* GaN, Zn(Ga) center, charge 0, spin 1/2, about Cs symmetry, nucleus: Ga with 4 N at 1.93 to 1.95 Å, 1.95 Å from the atom with the most spin: PBEsol on HSE06 geometries ⁶⁹Ga quadrupolar coupling constant C_Q 4.08 MHz, Voronoi spin population of the atom 0.000 electrons
* beta-Ga₂O₃, Zn(Ga) center, charge 0, spin 1/2, on the Ga site with 4 O at a mean 1.84 Å, about Cs symmetry, nucleus: Ga with 6 O at 1.93 to 2.14 Å, 4.7 Å from the atom with the most spin, mean of 2 alike: HSE06 ⁶⁹Ga quadrupolar coupling constant C_Q 13.0 MHz, nuclear quadrupole coupling asymmetry η 0.11, Voronoi spin population of the atom 0.000 electrons